Computed values

Mn2CrGeSe6 [R3] by r2SCAN => N(EF) 0.26 per eV per atom
tetragonal Pt₄Zn₃In [I4/mmm, #139] by r2SCAN => N(EF) 0.20 per eV per atom
orthorhombic Ca₆GeSi₂ [Immm, #71] by r2SCAN => N(EF) 0.16 per eV per atom
Pt6Cu5Ge [Cmmm] by r2SCAN => N(EF) 0.36 per eV per atom
BaCoNiAs2 [I-4m2] by r2SCAN => N(EF) 0.64 per eV per atom
tetragonal ZrTa₂Ir₉ [P4/mmm, #123] by r2SCAN => N(EF) 0.40 per eV per atom
Hf4IrPt3 [Pmm2] by r2SCAN => N(EF) 0.59 per eV per atom
GdCdSn2 [P4/mmm] by r2SCAN => N(EF) 0.38 per eV per atom
half-Heusler MgPtSb [F4̄3m, #216] by r2SCAN => N(EF) 0.40 per eV per atom
MgHfPdAu [F-43m] by r2SCAN => N(EF) 0.50 per eV per atom
rhombohedral Ti₆GaN [R3̄, #148] by r2SCAN => N(EF) 0.72 per eV per atom
orthorhombic ordered LaIn₁.₅Ga₀.₅ [Fmmm, #69] by r2SCAN => N(EF) 0.46 per eV per atom
orthorhombic BaAg₅Al₂ [Immm, #71] by r2SCAN => N(EF) 0.41 per eV per atom
hexagonal Ti₄AlC₂Se [P6̄m2, #187] by r2SCAN => N(EF) 0.23 per eV per atom
CrMnAlB2 [Amm2] by r2SCAN => N(EF) 0.39 per eV per atom
tetragonal La₂MgGa₂ [P4/mbm, #127] by r2SCAN => N(EF) 1.16 per eV per atom
Zr3MnSi2 [Pnma] by r2SCAN => N(EF) 0.56 per eV per atom
hexagonal NbIrP [P6̄2m, #189] by r2SCAN => N(EF) 0.59 per eV per atom
tetragonal NiRh₂Zn [P4/mmm, #123] by r2SCAN => N(EF) 0.65 per eV per atom
orthorhombic Ni₅Pt₆Zn [Cmmm, #65] by r2SCAN => N(EF) 0.81 per eV per atom
tetragonal SrRuCuGe₂ [I4̄m2, #119] by r2SCAN => N(EF) 0.63 per eV per atom
tetragonal BaRhIrSb₂ [I4̄m2, #119] by r2SCAN+rVV10 => N(EF) 0.52 per eV per atom
monoclinic La₆PdIn₃ [P2₁/m, #11] by r2SCAN => N(EF) 0.82 per eV per atom
triclinic Ag₂(O₂)F₃ [P1̄, #2] by r2SCAN => N(EF) 0.071 per eV per atom
fcc Pt by r2SCAN => N(EF) 1.92 per eV per atom
tetragonal CaY₃Zn₂ [P4/mmm, #123] by r2SCAN => N(EF) 0.96 per eV per atom
tetragonal LaEuTe₄ [P4mm, #99] by r2SCAN+rVV10 => N(EF) 0.72 per eV per atom
tetragonal MnNbO₄ [I4̄m2, #119] by r2SCAN+U => N(EF) 0.026 per eV per atom
RhZnSn [P4/nmm] by r2SCAN => N(EF) 0.40 per eV per atom
C36 ThMg₂ by r2SCAN => N(EF) 0.79 per eV per atom
monoclinic Ca₄MgAu [C2/c, #15] by r2SCAN => N(EF) 0.81 per eV per atom
orthorhombic TiNbZn [Fmm2, #42] by r2SCAN => N(EF) 0.57 per eV per atom